| crystal | symmetry | system | theory | remark | result | experiment |
|---|---|---|---|---|---|---|
| NbSi6C7 | No. 160 | - | PBE | - | formation enthalpy -0.14 eV/atom | - |
| FePdB2 | Amm2 | - | SevenNet-0 (machine-learned potential) | doubtful: it relaxed to a cell whose proportions differ from the given one's by over 8%; without LO-TO splitting | ω_max(Γ) 710 cm-1 | - |
| LuAu2 | No. 139 | - | PBE | - | ρ0λ along c 13.67 10⁻¹⁶ Ω m² | - |
| CdCl2 | No. 166 | (0001) in-plane biaxial strain of +4.5% | PBE+D3(BJ) | - | out-of-plane strain ε⊥ for the (0001) orientation -4.677 % | - |
| Sc5InN6 | No. 10 | (001) in-plane biaxial strain of +1.6% | HSE06 | - | computed energy gap 1.50 eV | - |
| rutile NbO2 | - | - | r²SCAN | - | D_calc 5.874 g cm⁻³; average nearest-neighbor distance ⟨dNN⟩ 2.005 angstrom; lattice parameter a 4.942 angstrom; c 2.891 angstrom; minimum distance from Nb to any other atom 2.005 angstrom | density 5.9 g/cm³ (rutile type), a = 4.82, c = 2.98 Å (C4 (rutile type)) |
| Cd2ZnS3 | No. 156 | - | PBE | - | Voigt–Reuss–Hill shear modulus 20.27 GPa; Hill-averaged Young's modulus 54.38 GPa; C11 86.69 GPa; C12 41.39 GPa; C13 38.58 GPa | - |
| Zn5SSe4 | No. 160 | - | WC | - | CBM effective mass 0.11 m_e | - |
| BiPb2TaO6 | No. 12 | - | PBE | doubtful: it includes the strain energy of another functional's geometry | formation enthalpy -1.70 eV/atom | - |
| TaGeSi | No. 107 | - | SCAN | doubtful: it includes the strain energy of another functional's geometry | formation enthalpy -0.24 eV/atom | - |
| PtPdSe2S2 | - | nanosheet | HSE06@PBE | doubtful | conduction band minimum below the vacuum level 4.22 eV | - |
| Na2OsO4 | No. 189 | (0001) in-plane biaxial strain of -3.6% | PBE | - | average volume per atom 11.7 A^3/atom | - |
| YLuScAlO6 | No. 146 | - | PBEsol | - | CBM effective mass 1.99 m_e | - |
| Mo2Ta2S7Se | No. 156 | - | optB88-vdW | doubtful: it includes the strain energy of another functional's geometry | formation enthalpy -1.06 eV/atom | - |
| Li2PbWO6 | No. 83 | - | MACE-MPA-0 (machine-learned potential) | - | average volume per atom 12.6 A^3/atom | - |
| TaMoN2 | P63/mmc | +1.5% biaxial strain in the (10-10) plane, other dimensions held | r²SCAN | - | electronic density of states near the Fermi level (within about 0.2 eV) 0.257 states/eV per atom; strain energy 12.86 meV/atom; half-trace of the in-plane stress tensor (compression negative) 12.93 GPa | - |
| L10 NiZn | - | (001) in-plane biaxial strain of +3% | r²SCAN | - | electronic density of states near the Fermi level (within about 0.2 eV) 0.367 states/eV per atom; mean magnitude of the group velocity on the Fermi surface 6.372 10⁵ m/s | - |
| BaSnPCl | No. 160 | - | PBE | doubtful | CBM effective mass 0.31 m_e | - |
| defect chalcopyrite CdGa2Te4 | I-4 | - | HSE06@PBE | - | computed energy gap 1.67 eV | - |
| Ge3Si | No. 166 | - | GFN1-xTB (tight binding) | - | average volume per atom 23.7 A^3/atom | - |
| Pt2SnTe6 | P-3m1 | -2% uniaxial strain along [1-100] | PBE+D3(BJ) | - | lattice parameter a 4.036 angstrom; c 16.28 angstrom; D_calc 9.087 g cm⁻³; average nearest-neighbor distance ⟨dNN⟩ 2.789 angstrom; shortest Sn–neighbor distance in the first coordination shell 2.989 angstrom; longest Sn bond length in the first coordination shell 2.994 angstrom | - |
| BaSrHfNbO6 | No. 216 | - | SevenNet-0 (machine-learned potential) | - | formation enthalpy -3.07 eV/atom | - |
| AlBN2 | Pmm2 | at 3 GPa | r²SCAN+D3(BJ) | doubtful | hole effective mass (harmonic mean over directions) 1.101 m_e | - |
| ScBi2FeO6 | No. 146 | (0001) in-plane biaxial strain of +1.2% | PET-OMat-S (machine-learned potential) | - | strain energy 3.288 meV/atom; half-trace of the in-plane stress tensor (compression negative) 3.171 GPa | - |